Simulation summary

Q: What does rev-vdW-DF2 give for adsorbed atomic H on Si-terminated Mo3Si(110) precovered with 11.8 × 10¹⁴ N atoms/cm² (lateral cell area: 1.35 nm²) (remark: the surface itself rearranges; the layer rearranges into a higher form than its reference, and a lower one may exist; the layer has a lower arrangement that the search missed; may include a further rebuilding of the surface)?
A: The smallest bond length between H of the adsorbate and Si of the surface is 1.49 Å.